We ran r2SCAN on r2SCAN+rVV10 geometries on intact adsorbed SiMe3(OH) on clean Mo(110) surface (coverage 0.89 × 10¹⁴ cm⁻²) and found that its work function after adsorption is 3.65 eV. When reacted MoOCl4 (split into Cl3MoO (on Ir and O) and Cl (on Ir)) on Ir(111), with a quarter layer of O in fcc hollows (2×2) (coverage 0.98 per nm²) is calculated with r2SCAN on r2SCAN+rVV10 geometries (remark: other products may be lower), the work function after adsorption is 5.69 eV. When intact adsorbed HfCp2Cl2 on clean Ru(0001) surface (coverage 0.99 × 10¹⁴ cm⁻²) is calculated with r2SCAN on r2SCAN+rVV10 geometries (remark: partly dissociated, with a bond stretched by over 18%), the work function after adsorption is 3.84 eV.